Formula; Case; Theory; Remark; Result
β-Si3N4(0001) with 6.0 NH2 and 6.0 NH per nm²; "N atom (in F5H5HfN3W; bonded to 3 H and Hf; donating an H bond to F, donating an H bond to N) of the adsorbed product of the step Hf-N-H* + WF6 → Hf-N-WF5* + HF (earlier: HfCl4 binds at N-H and loses Cl as HCl, then NH3 replaces the grafted group's Cl with NH2, releasing HCl (three times)), coverage 0.67 per nm²"; PBEsol ΔSCF on r2SCAN+rVV10 geometries; "its lab check passed, but had no case like this; the product may have lower forms"; "N 1s core ionization energy (relative to the vacuum level of the surface with no adsorbate, calibrated using one experimental peak) 403.83 eV; ΔBE(N 1s) vs. the substrate peak 3.28 eV"
amorphous SiO2 with 4.1 OH per nm²; "N atom (in C2H8NOSi; bonded to 2 C and Si) of the adsorbed product of the step O-SiH(NMe2)2* + H2O → O-SiH(NMe2)(OH)* + HNMe2 (earlier: SiH(NMe2)3 binds at O-H and loses NMe2 as HNMe2), coverage 0.69 per nm²"; r2SCAN ΔSCF on r2SCAN+rVV10 geometries; "its lab check passed, but had no case like this; one small patch, and a learned potential made the glass; the surface is metastable, as it has a lower form; the product may have lower forms"; N 1s core ionization energy (relative to the vacuum level of the surface with no adsorbate, calibrated using one experimental peak) 404.17 eV
Ir(111)-(2×2) with 0.25 ML of O in fcc sites; "N atom (bonded to 2 C and Sn; one of 2 alike) of intact adsorbed Sn(NMe2)4, θ = 0.98 nm⁻²"; r2SCAN ΔSCF on r2SCAN+rVV10 geometries; "its lab check passed, but had no case like this; partly dissociated, with a bond stretched by over 18%"; N 1s core-level binding energy (CLBE, Fermi-level reference, aligned to one measured peak) 397.24 eV
uncovered (111) face of rhodium; N atom (bonded to H, C and N, and to Rh of the surface) of intact adsorbed benzotriazole, θ = 1.01 nm⁻²; r2SCAN ΔSCF on r2SCAN+rVV10 geometries; its lab check passed, but had no case like this; N 1s core-level binding energy (CLBE, Fermi-level reference, aligned to one measured peak) 400.25 eV
bare Cu(111); "N atom (bonded to 3 C; one of 2 alike) of intact adsorbed 1,3-dimethylimidazol-2-ylidene, coverage 1.14 per nm²"; RPBE ΔSCF on r2SCAN+rVV10 geometries; "its lab check passed, but had no case like this; the hole is probably overscreened in this small cell"; N 1s core-level binding energy (CLBE, Fermi-level reference, aligned to one measured peak) 400.94 eV
clean NiSi(010) (Pnma setting, b the shortest axis); "N atom (in C6H18N3Si; bonded to 2 C and Si; N-C 1.47 to 1.48 Å, N-Si 1.79 Å) of reacted SiH(NMe2)3 (split into C6H18N3Si (on Si) and H (on Ni)), θ = 0.89 nm⁻²"; RPBE ΔSCF on r2SCAN+rVV10 geometries; "its lab check passed, but had no case like this; the thin slab distorts; the surface is metastable, as it has a lower form; other products may be lower"; N 1s core-level binding energy (CLBE, Fermi-level reference, aligned to one measured peak) 399.39 eV
pristine (-111) facet of m-HfO2; "N atom (in C2H6N; bonded to 2 C, and to 2 Hf of the surface) of the adsorbed product of the step SiMe3(NMe2) → SiMe3* + NMe2*, θ = 0.76 nm⁻²"; PBEsol ΔSCF on r2SCAN+rVV10 geometries; "its lab check passed, but had no case like this; the product may have lower forms"; N 1s core ionization energy (relative to the vacuum level of the surface with no adsorbate, calibrated using one experimental peak) 403.07 eV
clean (10-10) surface of AlN; "surface N atom (bonded to 3 Al, and to Ga of the adsorbate; 0.1 Å above the adsorbate-free surface's top heavy atom; one of 2 alike) beside reacted GaMe3 (split into CH3Ga (on Al and N) and 2 × CH3 (on Al)), θ = 1.08 nm⁻²"; r2SCAN ΔSCF on r2SCAN+rVV10 geometries; "its lab check passed, but had no case like this; other products may be lower"; "N 1s core ionization energy (relative to the vacuum level of the surface with no adsorbate, calibrated using one experimental peak) 401.24 eV; ΔBE(N 1s) vs. the substrate peak 0.13 eV; N 1s BE shift from the substrate line (initial-state part only) 0.24 eV; final-state (screening) contribution to the N 1s binding energy shift from the substrate line -0.11 eV"